DFT results

compound  symmetry  method  result
HoSc4Mg5  P4/mmm  r²SCAN  density 3.22 g cm⁻³; E_hull (compound itself excluded from the hull) 4 meV atom⁻¹; D(EF) 0.92 per eV per atom
Sc₃SiTe₂  P3̄m1  r²SCAN  density 4.82 g cm⁻³; E_hull (compound itself excluded from the hull) 42 meV atom⁻¹; atomization energy per atom 4.71 eV atom⁻¹; D(EF) 0.40 per eV per atom
TiCr₂Po₄  C2/m  r²SCAN  density 8.40 g cm⁻³; atomization energy per atom 3.22 eV atom⁻¹; D(EF) 0.28 per eV per atom
AuGe2  Pnnm  r²SCAN  density 9.53 g cm⁻³; E_hull (compound itself excluded from the hull) 83 meV atom⁻¹; atomization energy per atom 3.64 eV atom⁻¹; D(EF) 0.26 per eV per atom
Sr₂PCl  R3̄m  r2SCAN+rVV10  density 3.40 g cm⁻³; E_hull (compound itself excluded from the hull) 12 meV atom⁻¹; atomization energy per atom 4.16 eV atom⁻¹
SrP  P-62m  r2SCAN+rVV10  density 3.50 g cm⁻³; E_hull (compound itself excluded from the hull) -19 meV atom⁻¹; atomization energy per atom 4.01 eV atom⁻¹
LaBiS3  P21/m  r2SCAN+rVV10  density 5.68 g cm⁻³; E_hull (compound itself excluded from the hull) 45 meV atom⁻¹; atomization energy per atom 4.66 eV atom⁻¹
SrP₈ (strontium phosphide)  P1̄  r²SCAN  density 2.88 g cm⁻³; E_hull (compound itself excluded from the hull) 16 meV atom⁻¹; atomization energy per atom 3.57 eV atom⁻¹